Simulation summary

crystal & space group & theory & calculated smallest valence-to-conduction band gap at the same k-point [eV] \\
\hline
Mg3Be4STe6 & R3m & r²SCAN & 2.516 \\